Computed values

| formula | system | method | remark | shortest Cl(adsorbate)-Ir(surface) bond length [Å] |
|---|---|---|---|---|
| SiMe2Cl2 adsorbed on bare Ir(111) | coverage 0.98 per nm², intact | rev-vdW-DF2 | at best metastable, as a reacted form is lower in r2SCAN+rVV10 | 2.67 |